compound, space group, functional, calculated least direct gap with spin-orbit coupling [eV]
calcium cadmium tin oxide (CaCdSnO4), Imma, r²SCAN, 2.09